Simulation summary

r2SCAN run on ZrTi2S6 (zirconium titanium sulfide) [P-3m1, #164], using the ZrSn2S6 cell parameters finished: directional harmonic mean hole mass ⟨1/m_h*⟩⁻¹ = 0.848 m0
PBE+D3(BJ) run on MgSn5O6 [P4mm], +1.5% biaxial strain in the (001) plane finished: directional harmonic mean hole mass ⟨1/m_h*⟩⁻¹ = 1.476 m0, strain energy E_s = 3.745 meV/atom, mean in-plane stress (negative in compression) = 2.383 GPa
PBE run on CSi2O6 [C2, #5] finished: directional harmonic mean hole mass ⟨1/m_h*⟩⁻¹ = 2.738 m0, VRH shear modulus G = 65.34 GPa, isotropic Young's modulus in the Voigt–Reuss–Hill (VRH) scheme = 154.6 GPa, Hill-averaged Poisson ratio = 0.183, aggregate compressional wave velocity V_P = 7.711 km/s
r2SCAN run on HfZr3O8 [P-4m2], +1.6% uniaxial strain along [110] (remark: doubtful) finished: directional harmonic mean hole mass ⟨1/m_h*⟩⁻¹ = 1.480 m0
LDA run on ordered Ge0.25Si0.75 [Pmm2, #25], at 1 gigapascals finished: directional harmonic mean hole mass ⟨1/m_h*⟩⁻¹ = 0.183 m0
PBE run on RbSnF3 [Pm-3m] finished: directional harmonic mean hole mass ⟨1/m_h*⟩⁻¹ = 0.238 m0, VRH shear modulus G = 15.52 GPa, isotropic Young's modulus in the Voigt–Reuss–Hill (VRH) scheme = 41.35 GPa, elastic constant C11 = 81.63 GPa, elastic constant C12 = 20.83 GPa
PBEsol run on TaNb2VO10 (tantalum niobium vanadium oxide) [Pm, #6], at 4 gigapascals finished: directional harmonic mean hole mass ⟨1/m_h*⟩⁻¹ = 2.309 m0
PBE run on alpha-cadmium diphosphide finished: directional harmonic mean hole mass ⟨1/m_h*⟩⁻¹ = 0.549 m0
PBE run on ordered Mg0.5Zn0.5In2O4 [F-43m, #216] (remark: doubtful) finished: directional harmonic mean hole mass ⟨1/m_h*⟩⁻¹ = 1.622 m0
r2SCAN run on InGaO3 [C2/m], at 8 GPa finished: directional harmonic mean hole mass ⟨1/m_h*⟩⁻¹ = 2.365 m0
WC run on Li2LuCl5 (lithium lutetium chloride) [I4/m, #87], uniaxial [110] strain of -2.25% (remark: doubtful) finished: directional harmonic mean hole mass ⟨1/m_h*⟩⁻¹ = 1.242 m0
PW91 run on AlB2P3 [P3m1, #156] (remark: doubtful: the gap is so narrow that the bands may be inverted) finished: directional harmonic mean hole mass ⟨1/m_h*⟩⁻¹ = 0.366 m0
mBJ run on Ag2MgHgAs2S6 [P1], +1.5% uniaxial strain along [100] (remark: doubtful) finished: directional harmonic mean hole mass ⟨1/m_h*⟩⁻¹ = 1.388 m0
vdW-DF-C09 run on ordered Sn0.5Si0.5O2 [Pmn2_1, #31], biaxially strained by +0.5% in the (001) plane finished: directional harmonic mean hole mass ⟨1/m_h*⟩⁻¹ = 2.009 m0, strain energy E_s = 0.568 meV/atom, mean in-plane stress (negative in compression) = 1.766 GPa
PBEsol run on ordered AlP0.6As0.4 [I-4m2, #119] finished: directional harmonic mean hole mass ⟨1/m_h*⟩⁻¹ = 0.317 m0, VRH shear modulus G = 43.23 GPa, isotropic Young's modulus in the Voigt–Reuss–Hill (VRH) scheme = 110.1 GPa, elastic constant C11 = 147.7 GPa, elastic constant C12 = 34.22 GPa
PBEsol run on KNaMgF4 (potassium sodium magnesium fluoride) [I4mm, #107], biaxially strained by -1.2% in the (001) plane (remark: doubtful) finished: directional harmonic mean hole mass ⟨1/m_h*⟩⁻¹ = 3.882 m0